DFT results

ordered Zr0.5Ti0.5S2 (space group P2_1/m) by PBEsol → lattice parameter along the a axis 6.402 Å, unit-cell parameter b 3.655 Å, c 9.859 Å, calculated density 4.051 g/cm3, nearest-neighbor distance averaged over all atoms 2.465 Å, angle between the a and c axes of the conventional cell 108.2 degrees